DFT results

HfZrTiAlN (Amm2), 1 + 1 superlattice / optB88-vdW / density of states within about 0.4 eV of the Fermi level: 0.579 states/eV per atom
Mn2FeGa (P4/mmm) / DFT-PBEsol / elastic constant C13: 174.8 GPa / elastic constant C33: 206.1 GPa / elastic constant C44: 174.0 GPa / largest spin moment on one atom: 1.908 μB / Poisson's ratio (Hill average): 0.313 / longitudinal speed of sound in a polycrystal: 5.917 km/s
NbMo2Co3 (P-6m2) / DFT-PBEsol / density: 9.747 g/cm³ / mean distance to the nearest neighbour: 2.584 Å / lattice constant a: 2.687 Å / lattice constant c: 12.57 Å / mean distance from Co to its 12 nearest neighbours: 2.648 Å
Ni2PdPtSi2 (P21/m), 2 + 2 superlattice / DFT (r2SCAN) / reflectance at 589 nm: 53.68 % / refractive index at 589 nm: 3.098 / extinction coefficient at 589 nm: 3.155 / refractive index at 193 nm: 1.787 / extinction coefficient at 193 nm: 1.936
SrCaIr2O6 (C2/m), 2 + 2 superlattice / DFT (LDA) (remark: doubtful: it includes the strain energy of another functional's geometry) / energy of formation: -2.06 eV/atom
Cd2OTe (I-42d) / DFT (r2SCAN) / lattice constant a: 5.809 Å / lattice constant c: 11.37 Å / density: 6.378 g/cm³ / mean distance to the nearest neighbour: 2.382 Å / mean distance from Cd to its 2 nearest neighbours: 2.229 Å
Ti8CoIr (P4/m), 1 + 1 superlattice / DFT (r2SCAN) / volume: 15.7 Å³/atom
boron monoselenide, 2D sheet / rVV10 / ionization energy: 5.73 eV
KRbCu2C4 (P4/mmm), 1 + 1 superlattice / hybrid DFT (HSE06) / calculated band gap: 3.16 eV
Ba6SnGeO2 (Pmma), 2 + 2 superlattice / DFT (r2SCAN) / mean distance from Ge to its 12 nearest neighbours: 3.807 Å
CaMnO2 (P4/mmm), 1 + 1 superlattice / SevenNet-0 (machine-learned potential) (remark: not the ground state) / volume: 12.8 Å³/atom
TlRbLi2TeSe (Pm), 2 + 2 superlattice / MACE-MPA-0 (machine-learned potential) / energy of formation: -0.95 eV/atom